Computed values

Formula	Symmetry	System	Method	Remark	Result
adsorbed O on Si-terminated tetragonal MoSi2(112)	-	the most weakly bound atom of an adsorbed layer of 9.7 O atoms/nm² (8 per cell), with the others left on the surface, most stable site	rev-vdW-DF2	the layer reconstructs the surface, and other reconstructions may be lower; metastable, as a structure with another adatom moved lies lower	magnitude of the largest host-atom displacement from all O in the simulation cell 1.44 Å; energy cost of the host-lattice distortion caused by all O atoms in the cell together 5.66 eV
Nb 3-atom cluster supported on TiN(111) with a complete O layer occupying the next layer of N sites	-	lowest heaped or upright form	r²SCAN+rVV10	an idealized termination	shortest Nb-Nb distance in the cluster 2.54 Å; shortest distance to a surface O atom 2.01 Å; total Bader charge of the cluster 2.30 e; Hirshfeld net spin population N↑ − N↓ of the cluster 2.3 μB; energy to detach the cluster from the support with its shape held frozen (positive if bound) 6.91 eV
low-density amorphous InGaZnO4 (5.24 g/cm³)	-	Zn atom (with a share of the trapped electrons; neighbours O at 1.94, 1.97 and 2.12 Å; nearest metal Ga at 2.47 Å; 1.73 Å from the defect) at an O vacancy holding one H (charge -1; as H on metal; the missing O was bonded to 1 In, 1 Ga and 1 Zn; nearest metals Ga at 1.5 Å, Zn at 1.7 Å, In at 2.3 Å, Zn at 3.0 Å and Zn at 3.3 Å)	HSE06 ΔSCF on r²SCAN geometries	not checked against measurements; a learned potential made the glass; it may ionize in a larger cell; metals trap two of the electrons, and in HSE06 such forms are almost never as stable as charge +1; without the cell's charged background, about 0.2 eV higher per unit of positive charge	Zn 2p XPS binding energy shift vs. the mean over Zn atoms in the defect-free film -0.63 eV
isolated Mg atom dissolved in a-SiOC (9% C, no H)	-	charge 0, mean over cells	DD-PBE0 on r²SCAN geometries	not checked against measurements; the glass is a bond-switching model; a lower path may be missing	overall barrier to travel 10 Å from the most stable position 3.09 eV
substrate-free Hf0.5Zr0.5O2 film 6 cation layers thick, cut parallel to the (001) plane of the antipolar Pbca crystal	-	indexed on a 10.0 × 5.2 × 5.1 Å cell, Hf and Zr in alternate planes, bare, doped with 1 La for Hf and 1 interstitial H per 53 Å² cell, dopants in the middle layers	one-shot HSE06 on r²SCAN+rVV10 orbitals and geometries	not checked against measurements; includes a rearrangement of a face	E_sol (from H2O and hexagonal La2O3, releasing m-HfO2) 0.519 eV per La
In-Ga-O in the amorphous phase (In:Ga at. ratio 1:1)	-	O atom (bonded to 2 In and 1 Ga; to 3 In and 1 Ga without the defect; 3.72 Å from the defect) at interstitial H (charge +1; as a hydroxyl; nearest metals In at 2.5 Å, In at 2.6 Å, In at 2.7 Å, Ga at 2.8 Å and Ga at 2.8 Å)	LAK on r²SCAN geometries	such values missed their lab check; a learned potential made the glass; includes a lasting rearrangement of the glass	¹⁷O QCC (C_Q) 2.64 MHz
a single Al adatom at a B step (with a triangular microfacet) of Mg(0001)	-	-	PBEsol	the same calculation in r2SCAN+rVV10 missed its lab check on metal adatoms; the adatom is metastable, as it's lower once it enters or rearranges the surface	Ead at the lower side of the step edge (isolated-atom reference, negative = stable) -3.253 eV
Pt	No. 225	Cr on Pt's site at the 1/2⟨110⟩ 60° dislocation, Burgers vector 1/2⟨110⟩, line along ⟨110⟩, glide plane (111), one defect per 8.3 Å of line	PBEsol	the same calculation in r2SCAN missed its lab check in other metals	segregation energy to the dislocation, sign chosen so that positive means attraction 0.03 eV